MnFeHfN3 (P3m1, no. 156) / r²SCAN / magnetic moment: 0.0 μB/atom
WTc2Si (Fm-3m, no. 225) / r²SCAN / magnetic moment: 0.0 μB/atom
MnFeGa2Rh4O12 (Pmm2) / r²SCAN+U / magnetic moment: 0.1 μB/atom
TiWSn4 (F222, no. 22) / r²SCAN / magnetic moment: 0.0 μB/atom
Ta2VBi (P4/nmm, no. 129) / r²SCAN+rVV10 / magnetic moment: 0.0 μB/atom
Th3IrH4O4 (Amm2) / r²SCAN / magnetic moment: 0.0 μB/atom
Sc2Si (Pmma) / r²SCAN (remark: the magnetic order is undecided) / magnetic moment: 0.0 μB/atom
Sc2TiMn (Fm-3m) / r²SCAN / magnetic moment: 0.1 μB/atom
KNaAg2(NO3)2F2 (Imm2, no. 44) / r²SCAN / magnetic moment: 0.0 μB/atom
BaCo2SnN2 (P-1, no. 2) / r²SCAN (remark: the magnetic order is undecided) / magnetic moment: 0.6 μB/atom
Hf2Ni5N (Pmma, no. 51) / r²SCAN / magnetic moment: 0.0 μB/atom
Rh5Ge3 (Pbam, no. 55) / r²SCAN / magnetic moment: 0.0 μB/atom
CaMn4C4 (I4/m) / r²SCAN / magnetic moment: 0.0 μB/atom
NiFe3O5F (P2) / r²SCAN+U / magnetic moment: 0.0 μB/atom
Ba4CaGd3Y4O15 (Pm, no. 6) / r²SCAN (remark: the magnetic order is undecided) / magnetic moment: 0.3 μB/atom
LaSc3O6 (P63/m) / r²SCAN / magnetic moment: 0.0 μB/atom